Simulation summary

According to MACE-MPA-0 (machine-learned potential), AlZn2Cu4 (I4/mmm) has an elastic stiffness c44 of 61.25 GPa, a Hill-averaged Poisson ratio of 0.349, a polycrystalline longitudinal elastic wave velocity v_l of 4.502 km s⁻¹, a polycrystalline shear wave velocity of 2.167 km s⁻¹ and an elastic-constant Debye temperature T_D of 299.9 K.

According to HSE06, ZnCu2SiSeSTe2 (Cm) has an E_form of -0.43 eV/atom.

At the r²SCAN level, Ga2Al3N5 (I4/mmm) (at 2 GPa) shows a dilatation ΔV/V of -0.740 %.

According to PBEsol, VCa2AsO7 (Cm) has a static relative permittivity of 9.0.

According to PET-OMat-S (machine-learned potential), Ti2WHfSi4 (Pm) has a G_VRH of 95.40 GPa, a modulus of elasticity (Hill average) of 239.8 GPa, a Hill-averaged Poisson ratio of 0.257, a polycrystalline longitudinal elastic wave velocity v_l of 6.112 km s⁻¹, a polycrystalline shear wave velocity of 3.497 km s⁻¹ and an elastic-constant Debye temperature T_D of 467.2 K.

According to r2SCAN+D3(BJ), Mg2Ag2Ga2SeS5 (P1) has an E_form of -0.97 eV/atom.

At the r²SCAN level, CrTaC (P3m1) ((11-20)-plane biaxial strain: +1.5%) shows a mean atomic volume of 12.0 A^3/atom.

According to PBEsol, Ba6SnS8 (Fm-3m) has a bulk modulus B of 43 GPa.